First-principles data

We ran transition-state theory with Eckart tunneling on PBE0-D3(BJ)//ωB97X-D3(BJ) on the gas-phase formation of Nb(SiH₃)I₄ and HI from NbI₅ and SiH₄ by silylation (remark: not checked against measurements) and found that its log10 of the rate constant in cm³ molecule⁻¹ s⁻¹ (100 °C, high-pressure limit) is -24.7, its log10 of the rate constant in cm³ molecule⁻¹ s⁻¹ (200 °C, high-pressure limit) is -22.3, its log10 of the rate constant in cm³ molecule⁻¹ s⁻¹ (300 °C, high-pressure limit) is -20.8 and its log10 of the rate constant in cm³ molecule⁻¹ s⁻¹ (400 °C, high-pressure limit) is -19.6. We ran transition-state theory with Eckart tunneling on PW6B95-D3(BJ)//ωB97X-D3(BJ) on the gas-phase proton-transfer reaction SiH₂I₂ + HI → SiHI₃ + H₂ (remark: the same calculation in ωB97M-V missed its lab check on rates) and found that its log10 of the rate constant in cm³ molecule⁻¹ s⁻¹ (100 °C, high-pressure limit) is -33.7, its log10 of the rate constant in cm³ molecule⁻¹ s⁻¹ (200 °C, high-pressure limit) is -29.3, its log10 of the rate constant in cm³ molecule⁻¹ s⁻¹ (300 °C, high-pressure limit) is -26.4 and its log10 of the rate constant in cm³ molecule⁻¹ s⁻¹ (400 °C, high-pressure limit) is -24.3. We ran transition-state theory with Eckart tunneling on PBE0-D3(BJ)//ωB97X-D3(BJ) on the vapor-phase oxidative addition (OA) step Co(CO)₂(NO) + CH₃OH → CoH(CH₃O)(CO)₂(NO) (remark: the same calculation in ωB97M-V missed its lab check on rates; spin-contaminated; may be far slower at low pressure) and found that its log10 of the rate constant in cm³ molecule⁻¹ s⁻¹ (100 °C, high-pressure limit) is -33.8, its log10 of the rate constant in cm³ molecule⁻¹ s⁻¹ (200 °C, high-pressure limit) is -29.8, its log10 of the rate constant in cm³ molecule⁻¹ s⁻¹ (300 °C, high-pressure limit) is -27.1 and its log10 of the rate constant in cm³ molecule⁻¹ s⁻¹ (400 °C, high-pressure limit) is -25.1. When the gas-phase reaction MoOF4 + SiH(NH2)3 → MoH(O)F3 + SiF(NH2)3 (second reactant: a molecular model of a hydride on nitride; surface modeled: silicon nitride) is calculated with transition-state theory with Eckart tunneling on CCSD(T)//ωB97X-D3(BJ) (remark: not checked against measurements; another of the model's groups binds in the highest saddle, which may lie too low; its basis overbinds saddles with such heavy atoms, so the barrier is probably too low), the log10 of the rate constant in cm³ molecule⁻¹ s⁻¹ (100 °C, high-pressure limit) is -18.8, the log10 of the rate constant in cm³ molecule⁻¹ s⁻¹ (200 °C, high-pressure limit) is -18.3, the log10 of the rate constant in cm³ molecule⁻¹ s⁻¹ (300 °C, high-pressure limit) is -18.0 and the log10 of the rate constant in cm³ molecule⁻¹ s⁻¹ (400 °C, high-pressure limit) is -17.7. When the gas-phase abstraction Ru(EtCp)(dmpd) + H → Ru(CH3C(CH2)CHC(CH2)CH2)(EtCp) + H2 (dmpd: 2,4-dimethylpentadienyl) is calculated with transition-state theory with Eckart tunneling on PW6B95-D3(BJ)//ωB97X-D3(BJ) (remark: not checked against measurements), the log10 of the rate constant in cm³ molecule⁻¹ s⁻¹ (100 °C, high-pressure limit) is -12.9, the log10 of the rate constant in cm³ molecule⁻¹ s⁻¹ (200 °C, high-pressure limit) is -12.5, the log10 of the rate constant in cm³ molecule⁻¹ s⁻¹ (300 °C, high-pressure limit) is -12.2 and the log10 of the rate constant in cm³ molecule⁻¹ s⁻¹ (400 °C, high-pressure limit) is -11.9. When the gas-phase silylation BCl3 + Si2H6 → BCl2SiH3 + SiH3Cl is calculated with transition-state theory with Eckart tunneling on r²SCAN-D4//ωB97X-D3(BJ) (remark: not checked against measurements), the log10 of the rate constant in cm³ molecule⁻¹ s⁻¹ (100 °C, high-pressure limit) is -36.4, the log10 of the rate constant in cm³ molecule⁻¹ s⁻¹ (200 °C, high-pressure limit) is -31.7, the log10 of the rate constant in cm³ molecule⁻¹ s⁻¹ (300 °C, high-pressure limit) is -28.7 and the log10 of the rate constant in cm³ molecule⁻¹ s⁻¹ (400 °C, high-pressure limit) is -26.5. We ran transition-state theory with Eckart tunneling on ωB97M-V//ωB97X-D3(BJ) on the gas-phase reaction RuO4 + Si(OH)2(OSiH3)2 → RuO3(OSi(OH)(OSiH3)2)(OH) (second reactant: a molecular model of a geminal silanol; surface modeled: silica) (remark: not checked against measurements) and found that its log10 of the rate constant in cm³ molecule⁻¹ s⁻¹ (100 °C, high-pressure limit) is -31.5, its log10 of the rate constant in cm³ molecule⁻¹ s⁻¹ (200 °C, high-pressure limit) is -28.0, its log10 of the rate constant in cm³ molecule⁻¹ s⁻¹ (300 °C, high-pressure limit) is -25.8 and its log10 of the rate constant in cm³ molecule⁻¹ s⁻¹ (400 °C, high-pressure limit) is -24.2. We ran transition-state theory with Eckart tunneling on PW6B95-D3(BJ)//ωB97X-D3(BJ) on the gas-phase protolysis CoCp2 + HCl → CoCpCl + CpH (remark: the same calculation in ωB97M-V missed its lab check on rates; a lower saddle may exist; needs a change of spin, so may be far slower; a path in another spin may be far faster) and found that its log10 of the rate constant in cm³ molecule⁻¹ s⁻¹ (100 °C, doublet path, high-pressure limit) is -27.8, its log10 of the rate constant in cm³ molecule⁻¹ s⁻¹ (200 °C, doublet path, high-pressure limit) is -24.7, its log10 of the rate constant in cm³ molecule⁻¹ s⁻¹ (300 °C, doublet path, high-pressure limit) is -22.7 and its log10 of the rate constant in cm³ molecule⁻¹ s⁻¹ (400 °C, doublet path, high-pressure limit) is -21.2.